{"compound": "orthorhombic In2AlN3", "space_group": "Cmc21, no. 36", "method": "HSEsol", "static relative permittivity": 10}
{"compound": "hexagonal LuMn6Sn4Ge2", "space_group": "P6/mmm, no. 191", "method": "DFT-r2SCAN", "formation energy from the elements [eV per atom]": -0.2}
{"compound": "tetragonal Fe4Ni5", "space_group": "P4/mmm, no. 123", "method": "DFT-r2SCAN", "average volume per atom [Å³ per atom]": 11}
{"compound": "tetragonal Hf2Hg(107) surface", "space_group": "I4/mmm, no. 139", "method": "DFT-r2SCAN", "surface energy [J m⁻²]": 1.7}
{"compound": "monoclinic NdYCl3", "space_group": "C2/m, no. 12", "method": "Boltzmann equation in r2SCAN+rVV10", "relative coherence contribution to the lattice thermal conductivity at 300 K (BTE, r2SCAN) [%]": 2.43, "κL anisotropy (max/min) at 300 K from the r²SCAN phonon BTE": 3.52, "lattice thermal conductivity along the least conductive direction at 300 K (BTE, r2SCAN) [W/(m·K)]": 1.82, "average phonon linewidth-to-frequency ratio at 300 K from the Boltzmann transport equation with r2SCAN [%]": 1.16, "average lattice thermal conductivity at 300 K (r2SCAN+rVV10) [W/(m·K)]": 3.91}
{"compound": "orthorhombic Sn3SiO8", "space_group": "Immm, no. 71", "method": "DFT-r2SCAN", "crystallographic density Dx [g cm⁻³]": 6.46, "ΔE vs. competing phases [meV/atom]": 129, "cohesive energy [eV per atom]": 5.13}
{"compound": "LuSe2", "space_group": "C2/m", "method": "DFT-HSE06", "calculated minimum direct band gap [eV]": 2.36}
{"compound": "tetragonal Ca10Sb4O3", "space_group": "I4/mmm, no. 139", "system": "element: Ca", "method": "a learned potential, harmonic, on a structure that the potential relaxed and DFT didn't", "lowest zone-center optical phonon frequency (MLIP, imaginary shown as negative) [cm-1]": 48, "highest zone-centre mode wavenumber from an ML force field neglecting LO/TO splitting [cm-1]": 361, "phonon ω_min over cell-doubling q (ML potential, < 0 if imaginary) [cm-1]": 24, "most negative phonon frequency (MLIP, 0 if no imaginary modes) [cm-1]": 0, "highest phonon frequency from a machine-learned interatomic potential [cm-1]": 384, "average phonon frequency from a machine-learning interatomic potential [cm-1]": 187}
{"compound": "NaScCl4", "space_group": "Pbcn", "method": "DFT-r2SCAN", "lattice thermal conductivity along the most conductive direction at 300 K (BTE, r2SCAN) [W/(m·K)]": 1.11}
{"compound": "orthorhombic La5Si2Te2", "space_group": "Cmce, no. 64", "method": "DFT-r2SCAN", "average volume per atom [Å³ per atom]": 30}
{"compound": "rhombohedral Sr2GaSbO6", "space_group": "R-3, no. 148", "method": "DFT-r2SCAN", "formation energy from the elements [eV per atom]": -2.5}
{"compound": "orthorhombic Ti3PtC", "space_group": "Cmcm, no. 63", "method": "DFT-r2SCAN", "crystallographic density Dx [g cm⁻³]": 8.25, "ΔE vs. competing phases [meV/atom]": 34, "cohesive energy [eV per atom]": 6.37, "DOS(EF) [per eV per atom]": 0.49}
{"compound": "orthorhombic BaLa2O4", "space_group": "Pnma, no. 62", "method": "DFT-HSE06", "calculated minimum direct band gap [eV]": 4.62}
{"compound": "tetragonal SnS2 (stannic sulfide)", "space_group": "P42/mnm, no. 136", "method": "DFT-r2SCAN", "average volume per atom [Å³ per atom]": 24}
{"compound": "tetragonal TmIr2P2", "space_group": "P4/nmm, no. 129", "method": "DFT-r2SCAN", "crystallographic density Dx [g cm⁻³]": 12.95, "ΔE vs. competing phases [meV/atom]": 30, "DOS(EF) [per eV per atom]": 0.31}
{"compound": "tetragonal Al2SbAs(110) surface", "space_group": "P-4m2, no. 115", "method": "r2SCAN+rVV10", "surface energy [J m⁻²]": 1.0}